compound  space group  system  functional  remark  result
ordered YTa0.5Nb0.5Si  P-4m2, No. 115  -  HSE03  -  average DOS within approximately ±0.2 eV of the Fermi level 0.938 states/eV per atom
Ti4Mg2CN  P-3m1, No. 164  -  PBEsol  -  average DOS within approximately ±0.2 eV of the Fermi level 0.714 states/eV per atom
InS  Pm-3m, No. 221  -  MS0  -  average DOS within approximately ±0.2 eV of the Fermi level 0.232 states/eV per atom; average Fermi velocity 11.38 10⁵ m/s
Mg2Zn2S3Te  Pmmm  -  r2SCAN  -  average DOS within approximately ±0.2 eV of the Fermi level 0.089 states/eV per atom
NiCuRh8  P4/mmm, No. 123  at 8 GPa  r2SCAN  -  average DOS within approximately ±0.2 eV of the Fermi level 1.261 states/eV per atom
FeCaSrRaSe6  F-43m, No. 216  -  PBEsol+U  -  average DOS within approximately ±0.2 eV of the Fermi level 0.659 states/eV per atom; spin polarization near the Fermi level 20.29 %; largest local spin magnetic moment μ_spin 3.667 μ_B
InCu2BaS4  I-42m, No. 121  -  r2SCAN  -  average DOS within approximately ±0.2 eV of the Fermi level 0.416 states/eV per atom
AlNiCo2  P4/mmm, No. 123  -  PBEsol+SOC  -  average DOS within approximately ±0.2 eV of the Fermi level 1.193 states/eV per atom; largest local spin magnetic moment μ_spin 1.373 μ_B; maximum magnitude of the site-projected orbital moment 0.078 μ_B
Al4Ag3LiBa2  P-4m2, No. 115  -  PBEsol  -  average DOS within approximately ±0.2 eV of the Fermi level 0.640 states/eV per atom
Ru3Ge  Fm-3m, No. 225  -  WC  -  average DOS within approximately ±0.2 eV of the Fermi level 1.389 states/eV per atom; average Fermi velocity 2.271 10⁵ m/s; spin polarization near the Fermi level 6.65 %; largest local spin magnetic moment μ_spin 0.912 μ_B
SnGa3Co4  P4/mmm, No. 123  -0.75% uniaxial strain along [100]  PBEsol  -  average DOS within approximately ±0.2 eV of the Fermi level 0.631 states/eV per atom; energy relative to the unstrained structure 0.409 meV atom⁻¹; applied uniaxial stress (σ > 0 for tension) -1.407 GPa
CoMgK2H6  P-3m1, No. 164  at 10 GPa  LDA (VWN)  -  average DOS within approximately ±0.2 eV of the Fermi level 0.281 states/eV per atom
Pt3Si  Pm-3m, No. 221  -  rev-vdW-DF2  -  average DOS within approximately ±0.2 eV of the Fermi level 0.375 states/eV per atom; average Fermi velocity 3.184 10⁵ m/s; G_VRH 62.23 GPa; isotropic Young's modulus in the Voigt–Reuss–Hill (VRH) scheme 171.8 GPa; elastic modulus C11 309.2 GPa; elastic modulus C12 205.1 GPa
WTe3  Cmcm  on the lattice of NbTe3  rVV10  -  average DOS within approximately ±0.2 eV of the Fermi level 0.556 states/eV per atom; G_VRH 19.34 GPa; isotropic Young's modulus in the Voigt–Reuss–Hill (VRH) scheme 49.05 GPa; Hill-averaged Poisson ratio 0.268
MnBGe  P21/m, No. 11  on the lattice of MnBSi  optPBE-vdW  -  average DOS within approximately ±0.2 eV of the Fermi level 0.194 states/eV per atom
ZrHf5S3  R3, No. 146  -  rVV10  -  average DOS within approximately ±0.2 eV of the Fermi level 0.287 states/eV per atom
FeMnSi2  P4/mmm, No. 123  -  LDA  -  average DOS within approximately ±0.2 eV of the Fermi level 0.762 states/eV per atom; average Fermi velocity 3.298 10⁵ m/s
MnIr2  C2/m  -  LDA  not the ground state; doubtful  average DOS within approximately ±0.2 eV of the Fermi level 0.919 states/eV per atom
SnCdAs2  Cm, No. 8  -  MS-B86bl  -  average DOS within approximately ±0.2 eV of the Fermi level 0.163 states/eV per atom; average Fermi velocity 3.552 10⁵ m/s
Hf3SSe3Te2  Cm, No. 8  -  r2SCAN+rVV10  -  average DOS within approximately ±0.2 eV of the Fermi level 0.069 states/eV per atom
HfPo  P63/mmc, No. 194  -  rev-vdW-DF2  doubtful: the average over energy may be far from the value at the Fermi level itself, and can even change the other way  average DOS within approximately ±0.2 eV of the Fermi level 0.501 states/eV per atom
Pb2Hf  Cmcm, No. 63  -  LAK  doubtful  average DOS within approximately ±0.2 eV of the Fermi level 0.348 states/eV per atom
VTi2Si3  Amm2, No. 38  +1% biaxial strain in the (010) plane, other dimensions held  LDA  -  average DOS within approximately ±0.2 eV of the Fermi level 0.642 states/eV per atom; energy relative to the unstrained structure 2.857 meV atom⁻¹; mean in-plane stress (negative in compression) 3.390 GPa
Ni3Pd  Imm2  -  LDA  -  average DOS within approximately ±0.2 eV of the Fermi level 1.951 states/eV per atom; average Fermi velocity 1.927 10⁵ m/s; spin polarization near the Fermi level -81.64 %; largest local spin magnetic moment μ_spin 0.707 μ_B